TASK on r2SCAN+rVV10 geometries gives P-3m1 HfS2 doped with 3.1×10^20 cm^-3 V on Hf sites (2.08% substitution) (neutral dopants periodically arranged in the layered bulk, cell fixed to the undoped r2SCAN+rVV10 one, spin-orbit interaction omitted) (remark: not checked against measurements) a calculated mean energy of the minority-spin V d level in the gap (above the valence band edge) of 1.75 eV, a calculated bottom of the minority-spin V d level in the gap (above the valence band edge) of 1.70 eV, a calculated top of the minority-spin V d level in the gap (above the valence band edge) of 1.79 eV, a filling of the minority-spin V d level in the gap of 0.0 % and a share on V of the minority-spin V d level in the gap of 78 %.